{"compound": "Hf2Mo3VC6", "space_group": "P3m1", "method": "PET-OMAD-S (machine-learned potential)", "G_H [GPa]": 148.2, "VRH-averaged elastic modulus E [GPa]": 377.5, "elastic stiffness coefficient c11 [GPa]": 454.7, "elastic stiffness coefficient c12 [GPa]": 136.7, "elastic stiffness coefficient c13 [GPa]": 225.0, "elastic stiffness coefficient c33 [GPa]": 426.7}
{"compound": "In₂BN₂P", "space_group": "No. 44", "method": "GGA-PBEsol", "G_H [GPa]": 64.64, "VRH-averaged elastic modulus E [GPa]": 167.6, "Hill-averaged Poisson ratio": 0.296, "aggregate compressional wave velocity V_P [km s⁻¹]": 6.167, "S-wave velocity of the polycrystalline material [km s⁻¹]": 3.318, "Debye temperature from elastic constants [K]": 456.4}
{"compound": "In₆NP₄As", "space_group": "No. 156", "method": "PET-OMat-S (machine-learned potential)", "G_H [GPa]": 29.13, "VRH-averaged elastic modulus E [GPa]": 75.18, "elastic stiffness coefficient c11 [GPa]": 101.5, "elastic stiffness coefficient c12 [GPa]": 40.74, "elastic stiffness coefficient c13 [GPa]": 32.70, "elastic stiffness coefficient c33 [GPa]": 123.9}
{"compound": "Mg₄Nb₂PdAu₅", "space_group": "No. 139", "method": "PET-OMat-S (machine-learned potential)", "G_H [GPa]": 39.97, "VRH-averaged elastic modulus E [GPa]": 106.6, "highest Gamma-point phonon wavenumber of the calculated cell [cm⁻¹]": 295.0, "enthalpy of mixing ΔH_mix from the P4/mmm end members Mg₂NbPd₃ and Mg₂NbAu₃ [meV per atom]": -3.296, "Hill-averaged Poisson ratio": 0.334, "aggregate compressional wave velocity V_P [km s⁻¹]": 3.839}
{"compound": "Ta₂GaSi", "space_group": "No. 160", "method": "PET-OMAD-S (machine-learned potential)", "remark": "doubtful: it relaxed to a cell whose proportions differ from the given one's by over 8%", "G_H [GPa]": 76.81, "VRH-averaged elastic modulus E [GPa]": 197.7, "elastic stiffness coefficient c11 [GPa]": 229.6, "elastic stiffness coefficient c12 [GPa]": 92.06, "elastic stiffness coefficient c13 [GPa]": 135.7, "elastic stiffness coefficient c33 [GPa]": 210.1}
{"compound": "LuCuSi", "space_group": "No. 186", "method": "PET-MAD-S 1.6 (machine-learned potential)", "remark": "doubtful", "G_H [GPa]": 53.71, "VRH-averaged elastic modulus E [GPa]": 135.1, "Hill-averaged Poisson ratio": 0.257, "aggregate compressional wave velocity V_P [km s⁻¹]": 4.401, "S-wave velocity of the polycrystalline material [km s⁻¹]": 2.516, "Debye temperature from elastic constants [K]": 321.2}
{"compound": "ordered Mg₀.₂₅Cd₀.₂₅Zn₀.₅Te₀.₇₅Se₀.₂₅", "space_group": "No. 8", "method": "PET-OMAD-S (machine-learned potential)", "G_H [GPa]": 17.44, "VRH-averaged elastic modulus E [GPa]": 46.31, "highest Gamma-point phonon wavenumber of the calculated cell [cm⁻¹]": 279.4, "enthalpy of mixing ΔH_mix from the I4̄2m end members MgCdZn₂Te₄ and MgCdZn₂Se₄ [meV per atom]": 8.845, "Hill-averaged Poisson ratio": 0.328, "aggregate compressional wave velocity V_P [km s⁻¹]": 3.621}
{"compound": "ordered SrAuGe₀.₅Si₀.₅", "space_group": "No. 99", "method": "PET-OMat-S (machine-learned potential)", "G_H [GPa]": 21.10, "VRH-averaged elastic modulus E [GPa]": 54.39, "elastic stiffness coefficient c11 [GPa]": 72.90, "elastic stiffness coefficient c12 [GPa]": 16.17, "elastic stiffness coefficient c13 [GPa]": 36.55, "elastic stiffness coefficient c33 [GPa]": 64.25}